Calculated properties

Mn2SrC2(100) in I4/mmm, film thickness 3.5 Å by DFT (PBEsol) => total magnetic moment per atom 0.47 μB/atom
ordered MgS0.2Se0.8 in Immm by AM05 => theoretical widest gap in the density of states around EF 1.807 eV, theoretical highest occupied to lowest unoccupied eigenvalue gap 1.807 eV